First-principles data

Within HISS, orthorhombic Ba<sub>3</sub>Ga<sub>2</sub>O<sub>6</sub> [Ccce, no. 68] is found to have a band gap calculated with HISS of 4.59 eV and a theoretical difference between the lowest direct and fundamental band gaps (E<sub>dir</sub> − E<sub>g</sub>) in HISS of 0.00 eV. Within r²SCAN, orthorhombic CuNiPdO<sub>4</sub> [Imma, no. 74] is found to have a Wulff shape elongation of 1, a flatness of the minimum-surface-energy crystal shape of 1.09, an area fraction of the dominant facet family in the Wulff shape of 31 %, a Wulff-averaged surface energy of 1.202 J/m^2, an E<sub>f</sub> of a 5 nm nanoparticle of -0.692 eV atom⁻¹ and a sphericity of the Wulff shape of 0.94. Within r²SCAN, rhombohedral MgSnF<sub>6</sub> [R-3, no. 148] is found to have a bulk elastic modulus of 22 GPa. The (010) surface of Ga16Al16SbAs31 [Fmm2] was studied in r²SCAN, where its surface energy equals 0.78 J/m^2. Y5Si2Sb2 [Cmce] was studied in r²SCAN, where its crystallographic density D<sub>x</sub> equals 5.26 g/cm3, its decomposition energy (negative if stable) equals -8 meV/atom, its cohesive energy (E<sub>coh</sub>) equals 4.97 eV atom⁻¹ and its density of states at the Fermi level equals 0.69 per eV per atom. orthorhombic AcAu<sub>3</sub>Zn<sub>2</sub> [Cmcm, no. 63] was studied in r²SCAN, where its bulk elastic modulus equals 87 GPa. A neutral O vacancy in CaFe2O4-type BaDy<sub>2</sub>O<sub>4</sub> was studied in r²SCAN (remark: 4f moments left out), where its total magnetic moment difference (cell with one vacancy minus perfect cell) equals 0.00 μ_B. The (42-1) surface of Dy2MoO6 [C2/c] was studied in r²SCAN (remark: 4f levels left out), where its ionization potential (IP) equals 6.51 eV. Within r²SCAN+rVV10, orthorhombic Sr<sub>2</sub>MnAs<sub>2</sub> [Ibam, no. 72] is found to have a magnetic moment of 0.00 μ_B/atom. cubic Ba<sub>2</sub>Sr<sub>6</sub>Ni [Fm-3m, no. 225] was studied in r²SCAN, where its crystallographic density D<sub>x</sub> equals 3.05 g/cm3, its decomposition energy (negative if stable) equals 29 meV/atom, its cohesive energy (E<sub>coh</sub>) equals 2.16 eV atom⁻¹ and its density of states at the Fermi level equals 0.69 per eV per atom. cubic ScZr<sub>3</sub>N<sub>4</sub> [Pm-3m, no. 221] (rich: N) was studied in r²SCAN, where its E<sub>surf</sub> for the lowest-energy termination of the most easily formed face in the N-rich limit equals 1.45 J/m^2 and its work function of the most stable termination of the lowest-energy surface in the N-rich limit equals 2.23 eV. Within r²SCAN, orthorhombic Zr<sub>3</sub>TlS [Cmcm, no. 63] is found to have a modulus of rigidity (G) of 40 GPa and an elastic modulus (E) of 107 GPa. Within r²SCAN+rVV10, for its lowest face, chalcopyrite ZnSnP<sub>2</sub> is found to have a surface energy of 0.96 J/m^2 and an ionisation energy (IE) for this crystal face of 5.38 eV. Within a fit to the RPA's screening (on r²SCAN's bands), zabuyelite (Li<sub>2</sub>CO<sub>3</sub>) is found to have an inverse screening length μ of 1.42 Å⁻¹. defect chalcopyrite HgAl<sub>2</sub>Te<sub>4</sub> was studied in HSE06 with spin-orbit coupling where it matters, at 300 K, where its HSE06 density-of-states hole mass m<sub>dh</sub> equals 0.39 m0. rhombohedral SrBi<sub>2</sub>Se<sub>4</sub> [R-3m, no. 166] was studied in HSE06+D3, where its atomic volume equals 27.9 Å3/atom. Within r²SCAN, hexagonal La<sub>3</sub>Ni<sub>3</sub>Sn [P6<sub>3</sub>/m, no. 176] is found to have a ΔH<sub>f</sub> of -0.47 eV atom⁻¹. the tetragonal Zr<sub>2</sub>TaSi<sub>2</sub>(100) surface [P4/mbm, no. 127] was studied in r²SCAN, where its surface energy equals 2.52 J/m^2. cubic La<sub>3</sub>BiO [Pm-3m, no. 221] was studied in r²SCAN+rVV10, where its ΔH<sub>f</sub> equals -1.71 eV atom⁻¹. Within r²SCAN, hexagonal TaVGeC [P6<sub>3</sub>mc, no. 186] is found to have a magnetic moment of 0.00 μ_B/atom. Within r²SCAN, hexagonal La<sub>23</sub>AuAl<sub>72</sub> [P-6m2, no. 187] is found to have a crystallographic density D<sub>x</sub> of 4.15 g/cm3, a decomposition energy (negative if stable) of 44 meV/atom, a cohesive energy (E<sub>coh</sub>) of 4.11 eV atom⁻¹ and a density of states at the Fermi level of 0.33 per eV per atom. the monoclinic Hf<sub>2</sub>Ni<sub>7</sub>(20-1) surface [C2/m, no. 12] was studied in r²SCAN, where its r2SCAN-calculated hydrogen adsorption energy ΔE_H equals -1.03 eV, its r2SCAN-calculated sulfur adsorption energy ΔE_S equals -3.40 eV and its r²SCAN adsorption energy difference ΔE_H* − ΔE_S* equals 2.37 eV. Within HSE, FeIn3 [P42/mnm] is found to have a theoretical bandgap of 0.00 eV. MgAg3In3 [R3m] was studied in r²SCAN, where its bulk elastic modulus equals 62 GPa. tetragonal GaOF [P4<sub>1</sub>2<sub>1</sub>2, no. 92] was studied in r²SCAN, where its magnetic moment equals 0.00 μ_B/atom. Within r²SCAN, orthorhombic Li<sub>2</sub>PdO<sub>2</sub> [Immm, no. 71] is found to have a modulus of rigidity (G) of 48.6 GPa and an elastic modulus (E) of 126 GPa. Sr3Ga2N4 [Pnna] was studied in r²SCAN+rVV10, where its magnetic moment equals 0.00 μ_B/atom. NiPt4Zn3 [I4/mmm] was studied in r²SCAN, where its bulk elastic modulus equals 205 GPa. orthorhombic Ca<sub>5</sub>Al<sub>6</sub>O<sub>14</sub> [Cmc2<sub>1</sub>, no. 36] was studied in r²SCAN, where its self-trapped hole level depth equals 2.80 eV, its self-trapping energy E<sub>ST</sub> of a hole equals 1.27 eV and its STH level depth on oxygen equals 2.80 eV. Within r²SCAN, TbNi2Al(10-12) surface [No. 194] (nonmagnetic calculation) is found to have a surface energy of 1.63 J/m^2. Within r²SCAN, the orthorhombic InS(101) surface [Pnnm, no. 58] is found to have a r2SCAN E<sub>ads</sub>(CH<sub>4</sub>, molecular) of -0.07 eV. calcium-ferrite-type CaGa2O4 [Pnma] was studied in r²SCAN, where its ΔH<sub>f</sub> equals -2.44 eV atom⁻¹.